{"formula": "W_2 adsorbed on Cl-covered α-cristobalite SiO2(101) (4.9 Cl/nm²)", "case": "lowest heaped or upright form", "xc": "r2SCAN+rVV10", "smallest W-W separation within the cluster [Å]": 2.11, "shortest distance to a surface Cl atom [Å]": 2.79, "Q_Bader of the cluster [e]": 0.12, "cluster net spin magnetic moment from Hirshfeld analysis [μ_B]": 0.3, "E_adh, frozen free-cluster reference (positive = bound) [eV]": 0.56}